We ran r2SCAN on the YAg(CO3)2 (001) surface in No. 15 (outermost layer O, subsurface O and CO) and found that its calculated surface bandgap Eg is 3.48 eV.
When the (011) surface of BaYAgO3 in P21/m (ending in Ba over O and AgO) is calculated with r2SCAN, the calculated surface bandgap Eg is 2.57 eV.
We ran r2SCAN on the Cs2WO4 (101) surface in No. 62 (outermost layer O, subsurface O) and found that its calculated surface bandgap Eg is 4.73 eV.
We ran r2SCAN on the orthorhombic Ca2Si (100) surface in No. 62 (outermost layer Ca, subsurface Ca and 2 Si) and found that its calculated surface bandgap Eg is 0.54 eV.